DFT results

Calculations on the (110) surface of PtCu2Al in F-43m (4.2 Å film) with EAM (force field) yield a surface energy of 1.7 J/m2. With MACE-MPA-0 (machine-learned potential), we obtain for Nb3V3Fe2 in Fmmm a transverse speed of sound in a polycrystal of 3.032 km/s and an elastic Debye temperature of 414.4 K.